Computed values

## ordered MgS0.5Se0.5 [I-4m2, #119]
GGA-PBE results
lattice constant a: 8.262 Å
lattice constant c: 11.68 Å